Calculated properties

Compound & Symmetry & System & Method & Result \\
\hline
Ge2Se & Cmcm & - & r²SCAN+D4 & sliding barrier ΔE$_{slide}$ 5.64 meV/Å^2; interlayer sliding barrier (at the harder gap if there are two) 5.64 meV/Å^2 \\
ScInN2 & Pmc21 & - & HSE06 & calculated band gap 2.81 eV \\
stannite Cu$_{2}$HgSnSe$_{4}$ (102) surface & No. 121 & - & r²SCAN & r2SCAN molecular adsorption energy of H$_{2}$O -0.79 eV \\
Mo$_{3}$Si$_{4}$ & No. 139 & dilute Sb solute & r²SCAN & dilute heat of solution of Sb 1.42 eV; Sb dissolution enthalpy under solute-saturated conditions 1.42 eV; volume change per Sb solute atom 9.1 Å^3 \\
ZrFe$_{2}$Si$_{2}$ (001) surface & No. 139 & no spin & r²SCAN & electron work function 3.29 eV \\
La$_{24}$LuIn$_{7}$O$_{48}$ & No. 8 & - & r²SCANh & calculated energy gap including spin-orbit interaction 4.15 eV; density ρ 6.43 g/cm³; formation energy with respect to competing phases 36 meV per atom \\
Nd$_{4}$Ti$_{3}$SnO$_{14}$ (21$\bar{3}$1) surface & No. 166 & - & r²SCAN & surface energy 1.21 J/m^2 \\
La$_{4}$CoCu$_{3}$ & No. 25 & - & r²SCAN+rVV10 & E$_{form}$ -0.07 eV atom⁻¹ \\